Computed values

Calculations on an Ag-on-Ge substitution in eulytite-type Bi4Ge3O12 (site fraction 1/6) with r²SCAN yield a total magnetic moment per cell of 1 μB and a max. atomic spin moment m_s of 0.086 μB. With r²SCAN, we obtain for a Pb-on-Ga substitution in In2GaAlAs4 [I-42m, no. 121] (site fraction 1/5) (remark: doubtful) a total magnetic moment per cell of 0.250 μB and a max. atomic spin moment m_s of 0.027 μB. With GGA-PBEsol, we obtain for a neutral vacancy on the Mn sublattice in Mn2FeC6N6 [P-31m, no. 162] (30-atom supercell) a total magnetic moment per cell of 3 μB and a max. atomic spin moment m_s of 4.172 μB. Calculations on a neutral As interstitial in Al6P4AsSb [Pm] (48-atom cell) with GGA-PBEsol (remark: doubtful) yield a total magnetic moment per cell of 0.216 μB and a max. atomic spin moment m_s of 0.036 μB. Calculations on a Rh-on-Fe substitution in K2FeC4O4 [Fddd, no. 70] (site fraction 1/4) with GGA-PBEsol yield a total magnetic moment per cell of 1 μB and a max. atomic spin moment m_s of 0.051 μB. With r²SCAN, we obtain for a Sb-on-Te substitution (site 1 of 2) in Cd4HgS3Te2 [Cm, no. 8] (site fraction 1/6) (remark: doubtful) a total magnetic moment per cell of 0.000 μB and a max. atomic spin moment m_s of 0.000 μB. With vdW-DF-cx, we obtain for a neutral vacancy on the Li sublattice in ordered Cs1.5Li1.5As [R-3m, no. 166] (32-atom supercell) a total magnetic moment per cell of 1 μB and a max. atomic spin moment m_s of 0.363 μB. Calculations on a neutral native O interstitial in Ba2TiRuO6 [I4/mmm, no. 139] (30-atom supercell) with HISS yield a total magnetic moment per cell of 6 μB and a max. atomic spin moment m_s of 1.342 μB. With PBEsol+SOC, we obtain for P substituting for O (site 3 of 4) in MgZn3O4 [Pmc21] (1 in 16) (remark: doubtful) a total magnetic moment per cell of 0.125 μB and a max. atomic spin moment m_s of 0.031 μB. With GGA-PBEsol, we obtain for a P-on-S substitution in RbSO4F [P-1, no. 2] (x_P = 16.7%) a total magnetic moment per cell of 1 μB and a max. atomic spin moment m_s of 0.300 μB. Calculations on a Co-on-Bi substitution in zircon-type BiVO4 (x_Co = 25%) with GGA-PBEsol yield a total magnetic moment per cell of 4 μB and a max. atomic spin moment m_s of 2.690 μB. Calculations on a neutral vacancy on the Mg sublattice (site 3 of 4) in ordered Mg0.8Cd0.2Te [Cm, no. 8] (30-atom supercell) with SOGGA (remark: doubtful: the moment doesn't fit the electron count, so bands are partly filled on this k-mesh) yield a total magnetic moment per cell of 1.438 μB and a max. atomic spin moment m_s of 0.152 μB. With MGGAC, we obtain for a neutral native Gd interstitial in Gd2Cl3 [C2/m, no. 12] (30-atom supercell) a total magnetic moment per cell of 94 μB and a max. atomic spin moment m_s of 7.247 μB. Calculations on a Bi-on-Sn substitution in AgGaSnS4 [I-4, no. 82] (site fraction 1/5) with r2SCAN+rVV10 yield a total magnetic moment per cell of 1 μB and a max. atomic spin moment m_s of 0.155 μB. With GGA-PBEsol, we obtain for a Ni-on-Zn substitution in ZnN6 [P1, no. 1] (site fraction 1/4) (remark: doubtful: it relaxed to a cell whose proportions differ from the given one's by over 8%) a total magnetic moment per cell of 2 μB and a max. atomic spin moment m_s of 1.373 μB. With SOGGA, we obtain for a S-on-O substitution (next to 1 Co) in Sr4TiCoO8 [Cmmm, no. 65] (site fraction 1/16) a total magnetic moment per cell of 2.001 μB and a max. atomic spin moment m_s of 0.702 μB.